DFT results

C10H7N3S2 (P21/m); r²SCAN+rVV10; hole mass (along b): 3.7 m_e; hole mass (at 6° from the normal to the ab plane): 38 m_e
FeMn23O32 (P-1, #2); r²SCAN+U; hole mass (at 23° from a): 1.8 m_e; hole mass (at 4° from [111]): 4.6 m_e; hole mass (at 3° from [01−1]): 40 m_e
LaAgNb2O7 (I-4m2); r2SCAN; hole mass (in the ab plane): 5.3 m_e; hole mass (along c): 3.3 m_e
C8H22I4N2Pb (P21/c, #14); r²SCAN+rVV10; hole mass (along c): 0.43 m_e; hole mass (along b): 0.46 m_e